Within r2SCAN on r2SCAN+rVV10 geometries, a Cl atom (bonded to Al, and to Mo of the surface) of intact adsorbed AlMe2Cl on bare Mo(110) slab (surface coverage 0.89 nm⁻²) (remark: at best metastable, as a reacted form is lower) is found to have a ground-state QTAIM charge of Cl of -0.78 e, a net Bader charge of the core-ionized chlorine atom, core-hole charge included of -0.14 e and an increase in the adsorbate's Bader electron population with the core hole (an overestimate of the charge transfer) of 0.53. A Cl atom (in Cl2H3HfN2; bonded to Hf; one of 2 alike) of the adsorbed product of the step O-HfCl3* + N2H4 → O-HfCl2(NHNH2)* + HCl (earlier: HfCl4 binds at O-H and loses Cl as HCl) on α-cristobalite SiO2 (101) with silanol number αOH = 4.9 nm⁻² (single silanols) (surface coverage 0.61 nm⁻²) was studied in r2SCAN on r2SCAN+rVV10 geometries (remark: the product may have lower forms), where its ground-state QTAIM charge of Cl equals -0.64 e, its net Bader charge of the core-ionized chlorine atom, core-hole charge included equals 0.10 e, its increase in the adsorbate's Bader electron population with the core hole (an overestimate of the charge transfer) equals 0.14 and its range (max − min) of Cl 2p3/2 shifts over like atoms in the initial-state approximation equals 0.18 eV. A Cl atom (bonded to 3 Ir of the surface) of reacted SnCl4 (split into Cl3Sn (on Ir) and Cl (on Ir)) on bare Ir(111) slab (surface coverage 0.98 nm⁻²) was studied in r2SCAN on r2SCAN+rVV10 geometries (remark: other products may be lower), where its ground-state QTAIM charge of Cl equals -0.36 e, its net Bader charge of the core-ionized chlorine atom, core-hole charge included equals 0.01 e and its increase in the adsorbate's Bader electron population with the core hole (an overestimate of the charge transfer) equals 0.69.